First-principles data

1. tetragonal Zr2Ni2Ag (P4/mbm): r2SCAN+rVV10 (remark: doubtful: it includes the strain energy of another functional's geometry) E_f -0.37 eV/atom
2. orthorhombic ordered Ta0.125Nb0.875P (Cmm2): TM (remark: doubtful: it includes the strain energy of another functional's geometry) E_f -1.08 eV/atom